Ti at the Σ7 (321)[-111] STGB of bcc Mo, 0.93 nm² per solute atom
functional: RPBE
remark: the same calculation in r2SCAN missed its lab check
solute segregation energy to the lowest-energy site from a substitutional site in bulk Mo (negative if bound): 0.00 eV